## NbCo₆Ge₄Si₂ (space group P6̄m2)
TPSS results
remark: doubtful: it includes the strain energy of another functional's geometry
energy of formation: -0.4 eV per atom

## monoclinic AlGaO3 (space group C2/m)
DFT (PBE) results
energy of formation: -2.3 eV per atom

## NaZnHI₂ (space group Pmmm)
SevenNet-0 (machine-learned potential) results
energy of formation: -0.5 eV per atom

## TaCu₅ (space group R3̄c)
MACE-MPA-0 (machine-learned potential) results
energy of formation: 0.2 eV per atom

## In₂CS (space group R3m)
PET-MAD-S 1.6 (machine-learned potential) results
energy of formation: 0.1 eV per atom

## ReMnAl₂Ge₂ (space group P4̄m2)
DFT (PBEsol) results
energy of formation: -0.1 eV per atom

## cesium bromide (CsBr) (space group P6₃/mmc)
DFT (PBEsol) results
energy of formation: -1.9 eV per atom
experimental value: CsBr (Pm-3m): formation enthalpy = -395 kJ/mol (298 K)

## In₂GaP₃ (space group P3m1)
MACE-MPA-0 (machine-learned potential) results
energy of formation: -0.3 eV per atom

## SrSiS₂F₂ (space group Pmn2₁)
DFT (LDA) results
remark: doubtful: it includes the strain energy of another functional's geometry
energy of formation: -2.1 eV per atom

## Pb₃Cd₃STe₅ (space group Pmmm)
SevenNet-0 (machine-learned potential) results
energy of formation: -0.3 eV per atom

## AgCuIn4 (space group I422)
DFT (r2SCAN) results
energy of formation: 0.0 eV per atom

## wurtzite GaSb (space group P63mc)
PBEsol+D4 results
energy of formation: -0.1 eV per atom
experimental value: GaSb (F-43m): formation enthalpy = -41.8 kJ/mol (298 K)